Calculated properties

Calculations on Au substituting for Ag (site 5 of 5) in Co4Ag5Cu3 [P3m1] (20% Au) with hybrid DFT (HSE06) yield a density of states N(E) averaged over approximately E_F ± 0.4 eV of 0.302 states/eV per atom, an electron spin polarization in an energy window around E_F of -24.49 %, a M_tot per cell of 8.515 Bohr magnetons and a largest local spin magnetic moment μ_spin of 2.325 Bohr magnetons.
Calculations on a neutral Mg-on-Ni antisite in MgNi4As2 [P42/mnm] (28-atom cell) with DFT-PBEsol yield a density of states N(E) averaged over approximately E_F ± 0.4 eV of 0.593 states/eV per atom.
Calculations on tin at the aluminum position (site 1 of 4) in NiCu5Al4 [No. 156] (8.33% Sn substitution) with hybrid DFT (HSE06) (remark: doubtful: the cells may be in different spin or electronic states, so their differences needn't come from the stated change) yield a density of states N(E) averaged over approximately E_F ± 0.4 eV of 0.262 states/eV per atom.
With HSE03, we obtain for Ti2AlC MAX phase a density of states N(E) averaged over approximately E_F ± 0.4 eV of 0.294 states/eV per atom.